Simulation summary

With hybrid DFT (HSE06), we obtain for a P interstitial in Pb$_2$ZrTiO$_6$ (PZT 50/50) [R3m] (remark: the guest may have taken a host atom's site) a distance from the P atom to its nearest neighbour, Ti (charge -3) of 2.38 Å.